{"formula": "reaction of the H₂F₃⁻ anion with Si(CH₃)₂(NH₂)–NHSiH₃ (model compound for SiCN) that cleaves the Si–N linkage in water", "case": "associative attack at 1 molar etchant, with 3 more water molecules included explicitly", "xc": "ωB97M-V/C-PCM//B3LYP-D4", "remark": "this method missed its lab check; probably overstates the barrier, as another protonated group would leave first; ωB97M-V's Si-N barriers are far below those from measured etch rates", "ΔG‡ at 25 °C (maximum rise in G from the reactants or any prior minimum) [kJ mol⁻¹]": 55.0, "common logarithm of the transition-state theory (TST) rate per bond per second in 1 molar etchant at 25 °C": 3.2}
{"formula": "Ge–Ge bond rupture on H₂O attack in aqueous medium (germanium represented by the cluster GeH₂(GeH₃)–GeH₃)", "case": "+6 explicit H2O, pure H2O, direct, no adduct", "xc": "ωB97M-V/C-PCM//B3LYP-D4", "remark": "this method missed its lab check; rough, as its top isn't a saddle; ωB97M-V's barriers for Ge and SiGe are far above those from measured etch rates", "ΔG‡ at 25 °C (maximum rise in G from the reactants or any prior minimum) [kJ mol⁻¹]": 177.6, "decadic logarithm of the Eyring–Polanyi rate per bond in s⁻¹ at 25 °C in neat water": -18.3}
{"formula": "reaction in water in which HO₂⁻ retains its O–O bond while cleaving the Si–N bond of a Si(CH₃)(NH₂)₂-NHSiH₃ cluster used to model SiCN", "case": "1 M etchant, 3 more waters treated explicitly, associative channel, distinct from the lowest-lying path found", "xc": "LC-ωPBE-D3(BJ)/SMD//B3LYP-D4", "remark": "this method missed its lab check; ωB97M-V's Si-N barriers are far below those from measured etch rates", "ΔG‡ at 25 °C (maximum rise in G from the reactants or any prior minimum) [kJ mol⁻¹]": 67.2}
{"formula": "the aqueous cleavage of the Si-O bond of Si(OH)3-OSn(OH)3 (a cluster model of a silicate of Sn) by water (helped by H3PO4)", "case": "3 further explicit waters, etchant at 1 mol/L, associative path", "xc": "ωB97M-V/SMD//B3LYP-D4", "remark": "this method missed its lab check; the metal has fewer neighbors than in many solids, so may react far more easily than its film; the metal may hold too few waters; forms with a further bridge, which can be much lower, were left out", "ΔG‡ at 25 °C (maximum rise in G from the reactants or any prior minimum) [kJ mol⁻¹]": 68.9, "common logarithm of the transition-state theory (TST) rate per bond per second in 1 molar etchant at 25 °C": 0.7}
{"formula": "the aqueous oxidation of the Si-H bond of SiH(GeH3)2-H (a cluster model of SiGe) by ClO⁻", "case": "3 further explicit waters, etchant at 1 mol/L, multistep oxidation", "xc": "ωB97M-V/C-PCM//B3LYP-D4", "remark": "this method missed its lab check; only the oxidant's O transfer was searched, and its Cl transfer may be much faster", "ΔG‡ at 25 °C (maximum rise in G from the reactants or any prior minimum) [kJ mol⁻¹]": 90.4, "common logarithm of the transition-state theory (TST) rate per bond per second in 1 molar etchant at 25 °C": -3.0}
{"formula": "GeH₂(OH)-SiH₃ + H₂SO₅ reaction in water (Ge–Si bond oxidation, cluster model of SiGe)", "case": "multi-step oxidation pathway, 3 extra explicit waters, 1 mol L⁻¹ pre-associated etchant", "xc": "r2SCAN-D4/SMD//B3LYP-D4", "remark": "this method missed its lab check; ωB97M-V's barriers for Ge and SiGe are far above those from measured etch rates", "ΔG‡ at 25 °C (maximum rise in G from the reactants or any prior minimum) [kJ mol⁻¹]": 66.8, "log10 of the reaction rate per bond in 1/s from the Eyring equation at 25 °C with the preassociated etchant complex at 1 M": 1.1}
{"formula": "the aqueous cleavage of the Al-As bond of AlCl2(H2O)-AsH2 (a cluster model of AlAs) by H3PO4", "case": "3 further explicit waters, etchant at 1 mol/L, a second alternative to the lowest path found, a path on which the metal first binds the new group", "xc": "r2SCAN-D4/SMD//B3LYP-D4", "remark": "this method missed its lab check; the metal has fewer neighbors than in many solids, so may react far more easily than its film; the metal may hold too few waters; ωB97M-V's barriers on metals are below measured ones", "ΔG‡ at 25 °C (maximum rise in G from the reactants or any prior minimum) [kJ mol⁻¹]": 22.0}
{"formula": "NH₃-mediated hydrolytic rupture of the Si-H bond in Si(OSiH₃)₂(SiH₃)-H (aq), a cluster model of the native oxide on Si", "case": "associative attack at 1 molar etchant, with 3 more water molecules included explicitly", "xc": "PBE0-D3(BJ)/SMD//B3LYP-D4", "remark": "this method missed its lab check", "ΔG‡ at 25 °C (maximum rise in G from the reactants or any prior minimum) [kJ mol⁻¹]": 54.4, "common logarithm of the transition-state theory (TST) rate per bond per second in 1 molar etchant at 25 °C": 3.3}
{"formula": "the aqueous cleavage of the Ge-O bond of Ge(OH)F2-OSiH3 (a cluster model of SiGe's oxide) by H3PO4", "case": "3 further explicit waters, etchant at 1 mol/L, associative path", "xc": "ωB97M-V/SMD//B3LYP-D4", "remark": "this method missed its lab check", "overall free-energy barrier ΔG‡ (25 °C, largest climb from the reactants or any earlier minimum, even an off-pathway one) [kJ mol⁻¹]": 37.0, "common logarithm of the transition-state theory (TST) rate per bond per second in 1 molar etchant at 25 °C": 6.3}
{"formula": "the aqueous cleavage of the Si-F bond of Si(OH)3-F by OH⁻", "case": "2 further explicit waters, etchant at 1 mol/L, associative path", "xc": "ωB97M-V/C-PCM//B3LYP-D4", "remark": "this method missed its lab check", "ΔG‡ at 25 °C (maximum rise in G from the reactants or any prior minimum) [kJ mol⁻¹]": 43.9, "common logarithm of the transition-state theory (TST) rate per bond per second in 1 molar etchant at 25 °C": 5.1}
{"formula": "the aqueous cleavage of the Si-O bond of Si(CH3)2(OH)-OSiH3 (a cluster model of a low-k organosilicate) by H2F3⁻", "case": "3 further explicit waters, etchant at 1 mol/L, associative path", "xc": "r2SCAN-D4/SMD//B3LYP-D4", "remark": "this method missed its lab check", "ΔG‡ at 25 °C (maximum rise in G from the reactants or any prior minimum) [kJ mol⁻¹]": 69.0, "common logarithm of the transition-state theory (TST) rate per bond per second in 1 molar etchant at 25 °C": 0.7}
{"formula": "HF-induced Si–Si bond scission in the silicon model cluster Si(SiH₃)(OH)₂–SiH₃ in the aqueous phase", "case": "associative attack at 1 molar etchant, with 4 more water molecules included explicitly", "xc": "ωB97M-V/SMD//B3LYP-D4", "remark": "this method missed its lab check", "ΔG‡ at 25 °C (maximum rise in G from the reactants or any prior minimum) [kJ mol⁻¹]": 68.2, "common logarithm of the transition-state theory (TST) rate per bond per second in 1 molar etchant at 25 °C": 0.8, "log_10 of the second-order transition-state theory rate constant per bond in M⁻¹ s⁻¹ (25 °C, dilute limit)": 0.8}
{"formula": "the aqueous oxidation of the Si-P bond of Si(OH)3-PH2 (a cluster model of phosphorus-doped silicon) by peracetic acid", "case": "3 further explicit waters, etchant at 1 mol/L, an alternative to the lowest path found, multistep oxidation", "xc": "LC-ωPBE-D3(BJ)/SMD//B3LYP-D4", "remark": "this method missed its lab check", "ΔG‡ at 25 °C (maximum rise in G from the reactants or any prior minimum) [kJ mol⁻¹]": 108.7}
{"formula": "aqueous-phase H₂O₂/NH₃ oxidation of the Si–Si bond in a Si(SiH₃)₂F-SiH₃ cluster representing silicon", "case": "multi-step oxidation pathway, 3 extra explicit waters, 1 mol L⁻¹ pre-associated etchant", "xc": "LC-ωPBE-D3(BJ)/SMD//B3LYP-D4", "remark": "this method missed its lab check", "ΔG‡ at 25 °C (maximum rise in G from the reactants or any prior minimum) [kJ mol⁻¹]": 52.1, "log10 of the reaction rate per bond in 1/s from the Eyring equation at 25 °C with the preassociated etchant complex at 1 M": 3.7}
{"formula": "aqueous cleavage of the Si-O bond of Si-OH at a corner of the cube Si8O12, whose other corners bear H (a cluster model of SiO2) by HF", "case": "1 M etchant, 3 more waters treated explicitly, associative channel, distinct from the lowest-lying path found", "xc": "LC-ωPBE-D3(BJ)/SMD//B3LYP-D4", "remark": "this method missed its lab check", "ΔG‡ at 25 °C (maximum rise in G from the reactants or any prior minimum) [kJ mol⁻¹]": 65.6}
{"formula": "aqueous cleavage of the Ti-N bond of Ti(NH2)3-NHTi(NH2)3 (a cluster model of a nitrogen-rich nitride of Ti) by HO2⁻ (keeping its O-O bond)", "case": "+3 explicit H₂O, c(etchant) = 1 mol/L, metal first coordinates the entering group, alternative to the most favorable path found", "xc": "LC-ωPBE-D3(BJ)/SMD//B3LYP-D4", "remark": "this method missed its lab check; the metal has fewer neighbors than in many solids, so may react far more easily than its film; the metal may hold too few waters; ωB97M-V's barriers on metals are below measured ones; forms with a further bridge, which can be much lower, were left out", "ΔG‡ at 25 °C (maximum rise in G from the reactants or any prior minimum) [kJ mol⁻¹]": 45.8}
{"formula": "GeH(GeH₃)(SiH₃)-SiH₃ + H₂O₂ reaction in water (Ge–Si bond oxidation, cluster model of SiGe)", "case": "3 further explicit waters, etchant at 1 mol/L, a second alternative to the lowest path found, one-step oxidation", "xc": "LC-ωPBE-D3(BJ)/SMD//B3LYP-D4", "remark": "this method missed its lab check; ωB97M-V's barriers for Ge and SiGe are far above those from measured etch rates", "ΔG‡ at 25 °C (maximum rise in G from the reactants or any prior minimum) [kJ mol⁻¹]": 159.7}
{"formula": "Si–O bond cleavage in water of the SiON model cluster Si(NH₂)₃–OSiH₃ by two equivalents of HF", "case": "microsolvated by 3 additional H2O, c(preassociated etchant) = 1 mol/L, associative path", "xc": "LC-ωPBE-D3(BJ)/SMD//B3LYP-D4", "remark": "this method missed its lab check; probably overstates the barrier, as another protonated group would leave first", "ΔG‡ at 25 °C (maximum rise in G from the reactants or any prior minimum) [kJ mol⁻¹]": 78.9, "log10 of the reaction rate per bond in 1/s from the Eyring equation at 25 °C with the preassociated etchant complex at 1 M": -1.0}
{"formula": "aqueous cleavage of the Si-O bond of Si(OH)-O at a corner of the cube Si8O12, whose other corners bear H (a cluster model of SiO2) by HF", "case": "associative attack at 1 molar etchant, with 3 more water molecules included explicitly", "xc": "PBE0-D3(BJ)/SMD//B3LYP-D4", "remark": "this method missed its lab check", "ΔG‡ at 25 °C (maximum rise in G from the reactants or any prior minimum) [kJ mol⁻¹]": 64.3, "common logarithm of the transition-state theory (TST) rate per bond per second in 1 molar etchant at 25 °C": 1.5}
{"formula": "cleavage of the Si–Si bond in the Si cluster model SiF₃-SiH₂F by aqueous HF₂⁻", "case": "1 M etchant, 3 more waters treated explicitly, associative channel, distinct from the lowest-lying path found", "xc": "r2SCAN-D4/SMD//B3LYP-D4", "remark": "this method missed its lab check", "ΔG‡ at 25 °C (maximum rise in G from the reactants or any prior minimum) [kJ mol⁻¹]": 62.3}
{"formula": "SiH₂(GeH₃)-GeH₃ + H₂O₂ reaction in water (Si–Ge bond oxidation, cluster model of SiGe)", "case": "1 M etchant, +6 explicit H2O, multi-step oxidation", "xc": "r2SCAN-D4/SMD//B3LYP-D4", "remark": "this method missed its lab check; ωB97M-V's barriers for Ge and SiGe are far above those from measured etch rates", "ΔG‡ at 25 °C (maximum rise in G from the reactants or any prior minimum) [kJ mol⁻¹]": 77.9, "common logarithm of the transition-state theory (TST) rate per bond per second in 1 molar etchant at 25 °C": -0.9}
{"formula": "the aqueous cleavage of the Si-O bond of SiF-O at a bridgehead of the cage Si(OSiH2O)3SiH (a cluster model of SiO2) by HF with H3O⁺", "case": "3 further explicit waters, etchant at 1 mol/L, its parts already together, associative path", "xc": "PBE0-D3(BJ)/SMD//B3LYP-D4", "remark": "this method missed its lab check", "ΔG‡ at 25 °C (maximum rise in G from the reactants or any prior minimum) [kJ mol⁻¹]": 73.2, "log10 of the reaction rate per bond in 1/s from the Eyring equation at 25 °C with the preassociated etchant complex at 1 M": 0.0}
{"formula": "Ge(SiH₃)(OH)₂-SiH₃ + H₂O₂ reaction in water (Ge–Si bond oxidation, cluster model of SiGe)", "case": "oxidation via a stepwise pathway, no additional explicit solvent water, etchant at 1 M", "xc": "DLPNO-CCSD(T)/CBS//B3LYP-D4 plus ωB97M-V/SMD solvation", "remark": "this method missed its lab check; ωB97M-V's barriers for Ge and SiGe are far above those from measured etch rates", "ΔG‡ at 25 °C (maximum rise in G from the reactants or any prior minimum) [kJ mol⁻¹]": 121.4, "common logarithm of the transition-state theory (TST) rate per bond per second in 1 molar etchant at 25 °C": -8.5}
{"formula": "the aqueous cleavage of the Mo-O bond of MoO2(OH)-OMoO2OH (a cluster model of MoO3) by HF2⁻", "case": "1 further explicit water, etchant at 1 mol/L, a path on which the metal first binds the new group", "xc": "PBE0-D3(BJ)/SMD//B3LYP-D4", "remark": "this method missed its lab check; the metal has fewer neighbors than in many solids, so may react far more easily than its film; the metal may hold too few waters; with so few waters the barrier may be far off; ωB97M-V's barriers on metals are below measured ones; forms with a further bridge, which can be much lower, were left out", "ΔG‡ at 25 °C (maximum rise in G from the reactants or any prior minimum) [kJ mol⁻¹]": 26.5, "common logarithm of the transition-state theory (TST) rate per bond per second in 1 molar etchant at 25 °C": 8.2}
{"formula": "the aqueous oxidation of the Si-Si bond of SiF2-Si on an edge of a ten-atom cage cut from silicon and capped with H, as on a (100) face (a cluster model of silicon) by H2O2 with HF", "case": "3 further explicit waters, etchant at 1 mol/L, its parts already together, multistep oxidation", "xc": "LC-ωPBE-D3(BJ)/SMD//B3LYP-D4", "remark": "this method missed its lab check", "ΔG‡ at 25 °C (maximum rise in G from the reactants or any prior minimum) [kJ mol⁻¹]": 72.2, "log10 of the reaction rate per bond in 1/s from the Eyring equation at 25 °C with the preassociated etchant complex at 1 M": 0.1}
{"formula": "silicon nitride Si-N scission by HF₂⁻ with NH₄⁺ (aqueous, cluster model Si(NHSiH₃)(NH₂)₂-NHSiH₃)", "case": "microsolvated by 3 additional H2O, c(preassociated etchant) = 1 mol/L, competing associative path, not the lowest path found", "xc": "PBE0-D3(BJ)/SMD//B3LYP-D4", "remark": "this method missed its lab check; ωB97M-V's Si-N barriers are far below those from measured etch rates", "ΔG‡ at 25 °C (maximum rise in G from the reactants or any prior minimum) [kJ mol⁻¹]": 49.8}
{"formula": "the aqueous oxidation of the Si-As bond of SiH2(OH)-AsH2 (a cluster model of arsenic-doped silicon) by H2SO5", "case": "3 further explicit waters, etchant at 1 mol/L, its parts already together, multistep oxidation", "xc": "r2SCAN-D4/SMD//B3LYP-D4", "remark": "this method missed its lab check; B3LYP-D4 and ωB97M-V disagree, so the saddle may be misplaced", "ΔG‡ at 25 °C (maximum rise in G from the reactants or any prior minimum) [kJ mol⁻¹]": 40.1, "log10 of the reaction rate per bond in 1/s from the Eyring equation at 25 °C with the preassociated etchant complex at 1 M": 5.8}
{"formula": "aqueous cleavage of the Si-Si bond of Si(NH2)3-SiH3 (a cluster model of silicon-rich nitride) by water", "case": "competing associative path, not the lowest found, 3 extra explicit waters, pure water", "xc": "DLPNO-CCSD(T)/CBS//B3LYP-D4 plus ωB97M-V/SMD solvation", "remark": "this method missed its lab check", "ΔG‡ at 25 °C (maximum rise in G from the reactants or any prior minimum) [kJ mol⁻¹]": 83.7}
{"formula": "Si–Si bond cleavage in the silicon cluster model SiF₃-SiH₃ by OH⁻ in the presence of N(CH₃)₄⁺ in aqueous solution", "case": "microsolvated by 3 additional H2O, c(preassociated etchant) = 1 mol/L, associative path", "xc": "PBE0-D3(BJ)/SMD//B3LYP-D4", "remark": "this method missed its lab check", "ΔG‡ at 25 °C (maximum rise in G from the reactants or any prior minimum) [kJ mol⁻¹]": 75.5, "log10 of the reaction rate per bond in 1/s from the Eyring equation at 25 °C with the preassociated etchant complex at 1 M": -0.4}
{"formula": "aqueous oxidation of the Si-H bond of Si-H on the dimer of a nine-atom cage cut from Si(100) and capped with H (a cluster model of silicon) by ClO⁻", "case": "1 M etchant, +3 explicit H2O, multi-step oxidation", "xc": "PBE0-D3(BJ)/SMD//B3LYP-D4", "remark": "this method missed its lab check; only the oxidant's O transfer was searched, and its Cl transfer may be much faster", "ΔG‡ at 25 °C (maximum rise in G from the reactants or any prior minimum) [kJ mol⁻¹]": 70.2, "common logarithm of the transition-state theory (TST) rate per bond per second in 1 molar etchant at 25 °C": 0.5}
{"formula": "aqueous oxidation of the Si-P bond of SiH2(OH)-PH2 (a cluster model of phosphorus-doped silicon) by H2O2 with F⁻", "case": "multi-step oxidation pathway, 3 extra explicit waters, 1 mol L⁻¹ pre-associated etchant", "xc": "DLPNO-CCSD(T)/CBS//B3LYP-D4 plus ωB97M-V/SMD solvation", "remark": "this method missed its lab check", "ΔG‡ at 25 °C (maximum rise in G from the reactants or any prior minimum) [kJ mol⁻¹]": 69.2, "log10 of the reaction rate per bond in 1/s from the Eyring equation at 25 °C with the preassociated etchant complex at 1 M": 0.7}
{"formula": "HCl-induced indium–oxygen bond cleavage in [In(OH)₃–OSi(OH)₃]⁻ (a molecular model of indium silicate) in aqueous medium", "case": "via initial addition of the incoming ligand to the metal, 1 M etchant as a preformed complex, 3 added explicit waters", "xc": "r2SCAN-D4/SMD//B3LYP-D4", "remark": "this method missed its lab check; the metal has fewer neighbors than in many solids, so may react far more easily than its film; the metal may hold too few waters; ωB97M-V's barriers on metals are below measured ones; forms with a further bridge, which can be much lower, were left out", "ΔG‡ at 25 °C (maximum rise in G from the reactants or any prior minimum) [kJ mol⁻¹]": 19.2, "log10 of the reaction rate per bond in 1/s from the Eyring equation at 25 °C with the preassociated etchant complex at 1 M": 9.4}